NbMoN2 (P-6m2, no. 187), (11-20) face, 4.3 Å film / PBEsol / surface formation energy: 2.69 J/m²
Co2NiSi6 (Immm, no. 71), (100) face, 3.8 Å film / vdW-DF-cx / work function φ: 4.61 eV
LuAuGe (P63mc, no. 186), (11-20) face, 8.9 Å film / PET-OMat-S (machine-learned potential) / surface formation energy: 1.17 J/m²
Ni, (001) face, 5.3 Å film / r2SCAN (remark: doubtful) / N(EF): 1.347 states/eV per atom
Zn3Cd (Imm2, no. 44) / MACE-MPA-0 (machine-learned potential) / atomic volume: 17.3 A^3/atom
L10 PdAu / PBE / bulk modulus B0: 155 GPa
Sn2GeN4 (P21/m) / mBJ / average electron effective mass: 0.21 mₑ
BiSb3Se2Te4 (Pm, no. 6), nanosheet, 2 layers / PBE+D3 / computed band gap Eg: 0.32 eV
θ-TaN (P-6m2), (11-20) surface, 5.9 Å film / PW91 / average DOS within approximately ±0.2 eV of the Fermi level: 0.563 states/eV per atom
R-MnO2, (001) face, 9.3 Å film / PW91 (remark: not the ground state; doubtful: it includes the strain energy of another functional's geometry) / surface formation energy: 0.73 J/m²
RuGe (Pm-3m), (110) surface, 8.5 Å film / LDA / surface formation energy: 1.68 J/m²
GaAlN2 (P3m1, no. 156), neutral nitrogen vacancy defect (next to 3 Al and 1 Ga), 36-atom cell / PBEsol / net spin magnetic moment per cell: 0.998 μB / largest local spin magnetic moment μ_spin: 0.163 μB
α-quartz-type CO2, (0001) face, 6.1 Å film / HSE06@PBE / ionization energy: 10.61 eV
CaMn2P2 (P-3m1, no. 164), (11-20) face, 3.7 Å film / PBEsol / average nearest-neighbor distance: 2.344 Å / distance between the top and bottom atomic planes of the slab: 2.066 Å / shortest interatomic contact: 2.230 Å
HfZrO4 (Cmmm, no. 65), (010) face, 13.8 Å film / PBE / ionization energy: 7.32 eV
TaNbW2S8 (Pmm2, no. 25), bismuth on the sulfur site (next to 1 Ta and 2 W), 6.25% Bi / r2SCAN / average DOS within approximately ±0.4 eV of the Fermi level: 0.355 states/eV per atom